Simulation summary

PET-OMat-S (machine-learned potential) run on tetragonal PtCo3Fe3Mn (space group P4mm, no. 99), -2% equibiaxial strain in (001) (remark: not the ground state) finished: elastic strain energy = 4.165 meV/atom, mean in-plane stress σ∥ (positive = tensile) = -3.067 GPa
GGA-PBEsol run on rhombohedral ZnHgSSe (space group R3m, no. 160) finished: formation energy per atom = -0.41 eV/atom